First-principles data

At the rev-vdW-DF2 level, the reaction ScCl3* → ScCl2* + Cl* on Al/Sc-terminated Al3Sc(111) shows a dTS(Sc-Cl), breaking bond of 3.60 Å, an abs(ν_imag) at the TS, rigid slab of 72 cm⁻¹, a total net Bader charge of the adsorbed species in the TS geometry of -0.78 e and a ZPE correction to the forward barrier of -0.01 eV.